Simulation summary

- monoclinic GaAl7P2As6 in Pm, biaxially strained by +2% in the (100) plane: TASK directional harmonic mean hole mass ⟨1/mh*⟩⁻¹ 0.327 m0